Computed values

| compound | symmetry | case | method | remark | result |
|---|---|---|---|---|---|
| (101)-oriented α-cristobalite SiO₂ with 4.9 × 10¹⁴ surface F atoms/cm² | - | surface Si atom (bonded to F and 2 O, and to O of the adsorbate; 1.5 Å below the adsorbate-free surface's top heavy atom) beside adsorbed atomic O, coverage 0.61 per nm² | PBEsol ΔSCF on r2SCAN+rVV10 geometries | its lab check passed, but had no case like this; a bond of the surface opens | core-level Si 2p3/2 binding energy (from the vacuum level of the adsorbate-free surface, calibrated to one measured line) 109.72 eV; core-level Si 2p3/2 binding-energy shift (relative to the substrate's own line) 0.21 eV |
| amorphous InGaZnO₄ generated with a cooling rate of 270 K/ps | - | In atom (bonded to 5 O at 2.07 to 2.33 Å) (the higher in coupling of 2 such), defect-free, quenched sample 4 | LAK on r2SCAN geometries | such values missed their lab check, which had only other elements; a learned potential made the glass | quadrupole coupling C_Q of ¹¹⁵In 415 MHz |
| polar orthorhombic HfO₂ whose cation sites are 12.5% La and 6.25% Ti, with 3.12% of the O sites vacant to compensate | - | stress-free, one quasi-random Hf26La4Ti2O62 cell, uniform polarization reversal through the tetragonal structure | HSE06 on r2SCAN+rVV10 geometries | not checked against measurements; the polar phase is strongly distorted; the tetragonal structure is distorted; the reversed state isn't stable | barrier to reach the tetragonal phase 13.4 meV per formula unit |
| aniline adsorbed on bare NiAl(110) | - | coverage 1.08 per nm², intact | rev-vdW-DF2 | - | shortest bond from adsorbate N to surface Al 2.19 Å |
| (2×1)-reconstructed Si(100) carrying one F on every dimer atom | - | etch step (*Si)GeF3 + F(g) → *Si• + GeF4(g) (F• breaking the last Ge-Si back bond, from the Ge side; once the site has reacted with 2 F2; Ge in place of the reacting Si atom), 1.18 nm² cell | HSE06-D3(BJ)//r2SCAN+rVV10 | this method missed its lab check on barriers; its electronic state is in doubt; no saddle was found; semilocal DFT tends to lower or remove radicals' barriers | overall barrier (largest rise from any state to a later one, desorption included) 0.48 eV |
| wurtzite AlN | P63mc | B on Al's site next to Li on Al's site, in its lowest form at each charge | hybrid DFT (HSE06) | not checked against measurements | lowest principal value of the elastic dipole (positive if it expands the crystal) (charge 0) -10.5 eV; middle principal value of the elastic dipole (positive if it expands the crystal) (charge 0) -7.8 eV; highest principal value of the elastic dipole (positive if it expands the crystal) (charge 0) -4.7 eV |
| silicon at the (112̄4)[11̄00] symmetric tilt grain boundary in hcp ruthenium | - | one solute atom per 0.65 nm² | DFT (r2SCAN) | not checked against measurements; the host has moments that may be an artifact | free-surface segregation energy from a substitutional site in bulk Ru (negative if bound) (solute left where the cleavage finds it) -1.94 eV |
| clean TiN(100) | - | reaction MoOF4 → MoOF3* + F* at a full inhibitor layer of acetic acid (bound by AcOH → C2H3O2* + ½ H2; 5.6 per nm²), 1.78 nm² cell | rev-vdW-DF2//r2SCAN+rVV10 | not checked against measurements; from a constrained structure, not a true saddle; its electronic state is in doubt; the adsorbed precursor is ionized, so this holds only at about one per cell; the inhibitors move aside, over an unknown barrier | activation barrier (from the adsorbed state) 1.28 eV |
| gas-phase dissociative electron attachment e⁻ + SnH3(NHMe) → SnH2(NHMe) + H⁻ | - | - | ωB97M-V//ωB97X-D3(BJ) | not checked against measurements | thermochemical threshold energy at 0 K 2.28 eV |
| gas-phase reaction Ta(NMe2)5 → Ta(NMe2)4 + NMe2 | - | - | a collision-limit estimate on ωB97M(2)//PBE0-D3(BJ) | not checked against measurements | log10 of an upper bound on the high-pressure rate constant in s⁻¹ (200 °C) -11.5; log10 of an upper bound on the high-pressure rate constant in s⁻¹ (300 °C) -5.9; log10 of an upper bound on the high-pressure rate constant in s⁻¹ (400 °C) -2.0 |
| hexagonal Zr (zirconium) | P6₃/mmc | Re substituting for Zr at the I2 intrinsic stacking fault on (0001) | DFT (r2SCAN) | - | distance from Re to its nearest atom (on the site nearest the fault plane) 2.901 Å; distance from Re to its nearest atom (far from the fault) 2.791 Å; relaxation volume (far from the fault) -9.8 Å³ |
| amorphous 1:3:6 indium-gallium-zinc oxide | - | Zn atom (neighbours O at 1.92, 1.95 and 2.00 Å; nearest metal Zn at 2.93 Å; 1.85 Å from the defect) at an O vacancy (charge +1; the missing O was bonded to 1 Ga and 3 Zn; nearest metals Ga at 1.8 Å, Zn at 1.9 Å, Zn at 2.1 Å, Zn at 2.6 Å and Zn at 3.3 Å) | HSE06 on r2SCAN geometries | a learned potential made the glass; this form is never the stable one in HSE06 | net s spin on the atom (in its PAW sphere) 0.032 electrons; net p spin on the atom (in its PAW sphere) 0.039 electrons; net d spin on the atom (in its PAW sphere) 0.009 electrons |